First-principles data

| Crystal | Space group | System | Theory | Result |
|---|---|---|---|---|
| IrPtSi2 | Pmc21 | - | HSE06 | calculated energy gap 0.00 eV |
| Pb3Zn2S5 | I4/mmm | - | LDA | calculated energy gap 0.27 eV |
| Pb₃Ti₅ | P6₃/mcm, no. 193 | uniaxial strain ∥ [0001]: -1.2% | mBEEF | density of states within about 0.4 eV of the Fermi energy 0.940 states/eV per atom |
| Ag₂Ta₃ | I4/mmm, no. 139 | - | MACE-MPA-0 (machine-learned potential) | shear modulus (VRH average) 38.67 GPa; E_VRH 104.7 GPa; C11 192.7 GPa; C12 144.5 GPa; C13 114.0 GPa; C33 104.2 GPa |
| KLaSn2O6 | P4/mmm | - | SCAN | electron effective mass m* 0.23 m_e |
| S₈Si₃Zr | C2/m, no. 12 | - | SevenNet-0+D3(BJ) (machine-learned potential) | cell volume per atom 19.6 A^3/atom |
| BiSb3S3 | R-3m | - | LDA | density of states within about 0.4 eV of the Fermi energy 0.100 states/eV per atom |
| In7P2As3Sb2 | R3m | +0.5% uniaxial strain along [0001] | PBEsol | calculated energy gap 0.00 eV |
| CCl3F3Si | C2/m | +1.6% uniaxial strain along [100] | SOGGA | calculated energy gap 6.24 eV |
| BeCd3SeTe3 | Cm | - | HSE06 | calculated energy gap 1.64 eV |
| C₁₈H₄F₄N₄S₄ | P1̄, no. 2 | - | HISS | calculated lowest direct bandgap 2.578 eV; hole effective mass (harmonic mean over directions) 2.768 m_e |
| AlLu₂O₆Y | R3̄, no. 148 | - | SevenNet-0 (machine-learned potential) | cell volume per atom 12.6 A^3/atom |